First-principles data

With transition-state theory on PBEsol, we obtain for a single W adatom on one pseudomorphic layer of Pt grown on Ru(0001) (remark: not checked against measurements; the added element's arrangement is assumed; the prefactor is assumed, and may be tenfold off) a hopping rate per path in the easiest direction at 25 °C of 1e+06 s⁻¹, a hopping rate per path in the easiest direction at 100 °C of 3e+07 s⁻¹, a hopping rate per path in the easiest direction at 250 °C of 1.5e+09 s⁻¹ and a hopping rate per path in the easiest direction at 400 °C of 1.4e+10 s⁻¹. Calculations on an individual ruthenium adatom on a two-monolayer pseudomorphic copper film on Ir(111) with transition-state theory on r²SCAN+rVV10 (remark: not checked against measurements; the adatom is metastable, as it's lower once it enters or rearranges the surface; it's partly embedded in the top layer; the added element's arrangement is assumed) yield a hopping rate per path in the easiest direction at 25 °C of 2e+08 s⁻¹, a hopping rate per path in the easiest direction at 100 °C of 1.5e+09 s⁻¹, a hopping rate per path in the easiest direction at 250 °C of 1.5e+10 s⁻¹ and a hopping rate per path in the easiest direction at 400 °C of 5.5e+10 s⁻¹.